According to r2SCAN, gallium at the Σ9 (221)[1-10] symmetric tilt grain boundary in fcc copper (substitutional at the most open Cu site, one solute per 0.77 nm²) (remark: this method missed its lab check) has a solute binding energy relative to a substitutional site in bulk Cu, negative if bound of -0.04 eV.